Simulation summary

We ran HSE06 on an In–Mn defect pair (In_Ga–Mn_Ga) in wurtzite gallium mononitride (charge +2, spin 1, about C1 symmetry, nucleus: Ga with 4 N at 1.92 to 2.04 Å, 3.19 Å from the atom with the most spin) and found that its quadrupole coupling eQVzz/h of ⁶⁹Ga is 29.3 MHz, its field-gradient asymmetry η is 0.08, its net spin on the atom (in its Voronoi cell) is 0.008 electrons, its net s spin on the atom (in its PAW sphere) is 0.003 electrons, its net p spin on the atom (in its PAW sphere) is 0.006 electrons and its net d spin on the atom (in its PAW sphere) is -0.001 electrons.